DFT results

With HSE06, we obtain for interstitial hydrogen near the interface between GeO$_2$ and Ge(001) (4.2 Å into the Ge from interface 1, bonded to 2 Ge at charge +1, bonded to 1 Ge at charge -1) (remark: one site in one model; this method missed its lab check) an A$_{iso}$(73Ge) of the atom with the highest spin population, q = 0 of -99.1 MHz.